DFT results

| compound | space group | theory | result |
|---|---|---|---|
| TiMn | Pm-3m, #221 | DFT-r2SCAN | shear modulus 53 GPa; Young's modulus 133 GPa |
| ScTi<sub>2</sub>Se<sub>6</sub> | P-31m, #162 | r²SCAN+rVV10 | magnetic moment 0.00 μB/atom |